an unsupported 4-cation-layer Hf₀.₅Zr₀.₅O₂ (211) slab cleaved from the antipolar Pbca phase (indices defined for lattice constants 10.0, 5.2, 5.1 Å, hafnium and zirconium occupying alternate planes, nothing adsorbed) was studied in one-shot HSE06 on r2SCAN+rVV10 orbitals and geometries (remark: not checked against measurements; the k-mesh can miss a band edge), where its IP (surface with the higher vacuum level) equals 7.83 eV, its ionisation potential referenced to the lower of the two faces' vacuum levels equals 7.80 eV, its electron affinity χ on the side with the higher vacuum level equals 2.52 eV, its electron affinity (E_vac − E_C), lower-E_vac surface equals 2.49 eV and its computed band gap (counting any surface states) equals 5.31 eV. a free-standing (001) film of 6 cation layers cut from tetragonal (P42/nmc) ZrO2 (indexed on a 3.6 × 3.6 × 5.2 Å cell, with 2 NH3 taken up on each face per 26 Å² cell) was studied in r2SCAN+rVV10 (remark: not checked against measurements; it may have no barrier to the lower form; sensitive to the arrangement of H; only metastable; the k-mesh can miss a band edge), where its ionization energy averaged over both surfaces equals 4.46 eV. Within one-shot HSE06 on r2SCAN+rVV10 orbitals and geometries, an unsupported (110) nanosheet comprising 6 cationic layers of t-HfO₂ (P42/nmc) (indexed with a = 3.6 Å, b = 3.6 Å, c = 5.2 Å, coverage of 2 H₂O per 26 Å² on each surface) (remark: this method missed its lab check; it may have no barrier to the lower form; sensitive to the arrangement of H; only metastable; the k-mesh can miss a band edge) is found to have an ionisation potential from the bulk valence band maximum averaged over the two faces of 6.66 eV. a free-standing (210) film of 2 cation layers cut from brookite (Pbca) TiO2 (indexed on a 9.2 × 5.4 × 5.1 Å cell, bare) was studied in r2SCAN+rVV10 (remark: the same calculation in HSE06 missed its lab check; the k-mesh can miss a band edge), where its ionisation potential from the bulk valence band maximum averaged over the two faces equals 7.29 eV.